Simulation summary

- tetragonal ZrO$_{2}$ (P42/nmc) with Ce on 12.5% of cation sites in a layer-by-layer filling of adjacent cation planes normal to the polar phase's c axis, stress-free, Zr28Ce4O64 cell: PBEsol (remark: the same calculation in r2SCAN+rVV10 missed its lab check) mean static dielectric constant at fixed strain 48.5, lowest principal clamped static permittivity ε^S 22.7, middle eigenvalue of the static dielectric tensor at fixed strain 56.5, maximum principal static dielectric constant, strain-clamped 66.4
- corundum (Al$_{2}$O$_{3}$), N$_{\mathrm{i}}$, in its lowest form at each charge: DD-r2SCAN (remark: the supercell may bias an open shell's anisotropy; not checked against measurements) lowest eigenvalue of the elastic dipole tensor in charge state 0 (positive for lattice expansion) 12.4 eV, intermediate eigenvalue of the elastic dipole tensor in charge state 0 (positive for lattice expansion) 12.9 eV, maximum eigenvalue of the elastic dipole tensor P$_{ij}$ for q = 0 (positive = expansive) 23.2 eV
- TaC (tantalum carbide) (space group Fm$\bar{3}$m), randomly distributed Ti_Ta substitutional defects, 2.9 per 100 lattice sites, or 6% of the Ta sites: LDA on PBEsol geometries N(E$_{F}$) 0.31 states/(eV atom)
- clean GaAs(001)-c(4×4)β, reaction CBr4(g) → CBr3* + Br* (dissociative adsorption) at the two atoms of one dimer (bare As and bare As), the dimer is the middle one of its block, 1.28 nm² cell: HSE06-D3(BJ)//r2SCAN+rVV10 (remark: not checked against measurements) reaction energy ΔE, separated reactants → product -0.68 eV
- gaseous TiF2Cl, name: chlorodifluorotitanium: binary-encounter-Bethe (BEB) theory on Hartree-Fock orbitals with an ωB97M-V threshold (remark: not checked against measurements; Hartree-Fock's electronic state may differ from DFT's; may be too high, from the shift of the highest orbital) total cross section for ionization by electron impact at 10 eV 0.0783 Å², total cross section for ionization by electron impact at 12 eV 0.684 Å², total cross section for ionization by electron impact at 15 eV 1.61 Å², total cross section for ionization by electron impact at 20 eV 3.23 Å², total cross section for ionization by electron impact at 30 eV 5.79 Å², total cross section for ionization by electron impact at 50 eV 7.98 Å²
- SiO$_{2}$ in non-crystalline form, reaction Si-O + H2S → Si-SH + H-O of one molecule with one Si-O bond, at one 1.64 Å bond picked for a low product, with the attacked Si bonded to 4 O, and the leaving O to 2 Si at an angle of 128° to the bond, at the transition state: r2SCAN+rVV10 (remark: a learned potential made the glass) atoms-in-molecules (AIM) charge on the Si undergoing attack 3.15 e, net atomic charge of the leaving O from Bader analysis -1.53 e, q$_{Bader}$(S of the molecule) -0.41 e, atoms-in-molecules (AIM) net charge of the transferred hydrogen 0.40 e
- a-InGaZnO$_{4}$ at a low density of 5.24 g/cm³, O atom (bonded to 2 Ga and 1 Zn; 3.53 Å from the defect) at interstitial H (charge +1; as a hydroxyl; nearest metals Zn at 2.7 Å, Zn at 2.7 Å, Zn at 2.7 Å, Zn at 3.5 Å and In at 3.8 Å): LAK on r2SCAN geometries (remark: such values missed their lab check; a learned potential made the glass) NQCC C_Q for ¹⁷O 5.47 MHz
- gas-phase dissociation InMeBr → InBr + CH3: CCSD(T)//ωB97X-D3(BJ) (remark: not checked against measurements) D_0 0.55 eV
- Sb_4 cluster supported on a MoS$_{2}$ monolayer, unreacted with the surface: rev-vdW-DF2 (remark: the same calculation in r2SCAN+rVV10 missed its lab check) energy of the heaped or upright form less the flat-lying form -1.67 eV
- first transition state in the aqueous cleavage of the Si-N bond of Si(NHSiH3)2F-NHSiH3 (a cluster model of silicon nitride) by H2O2 (keeping its O-O bond), 3 further explicit waters, etchant at 1 mol/L, associative path; at this point: Si-O forms and H transfer: ωB97M-V/SMD//B3LYP-D4 Wiberg bond index of the Si–N bond to the leaving group 0.75, IAO charge on the central Si atom 1.77 e, IAO atomic charge on the departing N atom -1.18 e, Si-O Wiberg bond order (forming bond) 0.36
- amorphous indium-zinc oxide (5:1 In:Zn), In atom (with a share of the trapped electrons; neighbours O at 2.08, 2.20, 2.21 and 2.28 Å; nearest metal Zn at 2.98 Å; 2.12 Å from the defect) at an O vacancy (charge 0; the missing O was bonded to 4 In; nearest metals In at 2.0 Å, In at 2.1 Å, In at 2.3 Å, In at 2.4 Å and In at 3.5 Å): HSE06 on r2SCAN geometries (remark: such values missed their lab check, which had only other elements; a learned potential made the glass; it may ionize in a larger cell) QCC C_Q for In-115 -159 MHz, electric field gradient asymmetry parameter 0.57
- oxygen interstitial defect in amorphous In-Ga-Zn oxide of metal composition In:Ga:Zn = 1:2:1, at a site where it rests at charge 0 as a peroxide ion, with O bonded to Ga at 1.91 Å, Ga at 2.11 Å, and O bonded to Ga at 1.95 Å, Zn at 2.03 Å, Fermi level at the conduction band minimum, against ½O2: HISS (remark: a learned potential made the glass; not checked against measurements, and a related check on crystals missed; one site in one model; includes a lasting rearrangement of the glass) defect formation energy E^f[X^q] for q = -2 -1.95 eV
- HfZrO$_{4}$ (hafnium zirconium oxide) (space group Pc), V$_{\mathrm{Zr}}$, polar orthorhombic phase, Hf and Zr in alternate (001) planes, charge -2, atom: O with 1 O at 1.49 Å and 1 Hf at 2.12 Å, 1.7 Å from the defect: PBEsol ΔSCF on r2SCAN geometries (remark: such values missed their lab check) oxygen 1s core-electron binding energy minus its value at the same site in the defect-free lattice 1.09 eV, O 1s XPS chemical shift vs. the mean of all oxygen sites in the defect-free crystal 0.86 eV
- gas-phase dissociative ionization e⁻ + ZnEt(OSiMe3) → ZnEt + OSiMe3⁺ (rearranged) + 2 e⁻: PBE0-D3(BJ)//ωB97X-D3(BJ) (remark: not checked against measurements) thermochemical threshold E$_{th}$(0 K) 10.39 eV
- (0001)-cut slab of B4 (wurtzite, P63mc) AlN with 6 cationic layers and vacuum on both sides, 2×2 cell, with 3 × (Cl⁻ added on the positive face and H⁺ added on the negative face) per 33 Å² cell: HSE06 on r2SCAN+rVV10 geometries (remark: not checked against measurements; sensitive to the arrangement of H; the k-mesh can miss a band edge) bulk-based EA of the positively polarized surface 3.65 eV, electron affinity from the bulk CBM at the negative polar surface -0.90 eV
- Si(110) covered with hydrogen except at the reacting site, band of the antisymmetric deformation of CH3 bonded to Si (2 modes per cell) at the reacting site before the step SiH2CH3* → SiH* + CH4(g) (at two bonded surface atoms (Si-SiH2CH3 and Si-H)), 1.3 nm² cell: PBEsol (remark: not checked against measurements; rough, from few k-points) in-plane IR intensity per cell (x + y) 1.9 km/mol
- the gas-phase dissociative ionization e⁻ + AlCl2(AsH3) → AlCl2 + AsH3⁺ + 2 e⁻: B2GP-PLYP-D3(BJ)//ωB97X-D3(BJ) (remark: not checked against measurements) thermochemical threshold E$_{th}$(0 K) 10.09 eV
- monoclinic HfO$_{2}$, As$_{\mathrm{Hf}}$, net spin 1 μB at charge 0 and 0 μB at charge -1: HISS (remark: one charge is never the lowest (negative U); the host also self-traps holes; such values missed their lab check) vertical luminescence energy for valence-band hole capture, initial defect charge -1 1.22 eV, vertical absorption energy for exciting a valence band electron to the defect at charge 0 3.75 eV
- beta-Si3N4 (space group P63/m), B on Si's site next to Si on N's site, in its lowest form at each charge: r2SCAN (remark: the supercell may bias an open shell's anisotropy; not checked against measurements) gradient of formation energy against tensile biaxial strain, (001) plane, charge +1, p-type limit (E$_{F}$ at VBM) -446 meV/%, rate of change of the formation energy with uniaxial-stress tensile strain along [100], q = +1, Fermi energy at the valence band edge, lowest value over orientations -146 meV/%, max ∂E$_{form}$/∂ε for [100] uniaxial stress, tension positive, maximum taken over orientations, charge state q = +1, ε$_{F}$ = VBM -103 meV/%
- CH$_{3}$CHCH* → CH$_{2}$CHCH* + H* on Co/Si-terminated CoSi$_{2}$(110): harmonic transition-state theory on optB88-vdW//rev-vdW-DF2 (remark: the same calculation in rev-vdW-DF2 missed its lab check on barriers) log10 k$_{f}$(200 °C) in s⁻¹ 3.2, log10 k$_{f}$(300 °C) in s⁻¹ 4.8, log10 k$_{f}$(400 °C) in s⁻¹ 5.9, log10 of the reverse rate constant in s⁻¹ at 300 °C, per site at unit coverages 5.6
- CH$_{3}$CH(CH$_{2}$)NCHCHNCH(CH$_{3}$)CH$_{3}$(ads) → CH$_{3}$CH(CH$_{3}$)NCHCHNC(CH$_{2}$)CH$_{3}$(ads) + H(ads) on Ni-terminated δ-Ni$_{2}$Si(100) (axes b < a < c): rev-vdW-DF2 (remark: not checked against measurements) ΔE$_{r}$ (each adsorbed species calculated separately) -0.37 eV
- InP (indium phosphide): HSE06 (as a correction to r2SCAN forces) lattice parameter along the a axis 5.922 Å; vs lab value: a = 5.86 Å (single crystal, 300 K)
- the gas-phase reaction Nb(NtBu)(NEt2)3 + H2O → Nb(NtBu)(NEt2)2(OH) + HNEt2: transition-state theory on PBE0-D3(BJ) (remark: not checked against measurements; the reactants first form a complex; the barrier from the reactants' complex may be much higher) log10 of the rate per molecule in s⁻¹ at a co-reactant partial pressure of 100 Pa and 200 °C 1.7, log10 of the rate per molecule in s⁻¹ at a co-reactant partial pressure of 100 Pa and 300 °C 1.7, log10 of the rate per molecule in s⁻¹ at a co-reactant partial pressure of 100 Pa and 400 °C 1.7
- amorphous SiO$_{2}$ MIM capacitor with (110)-oriented Mo electrodes, 1.8 added O atoms per nm² and one Mo replaced by Al, in the electrode's outer plane at interface 1, at a site bonded to 6 Mo + 2 O, 8.9×10¹³ per cm²: r2SCAN (remark: one site in one model; includes a wider rearrangement of the stack; only its sign was checked against measurements) electron injection barrier shift (positive = EWF increase) -0.01 eV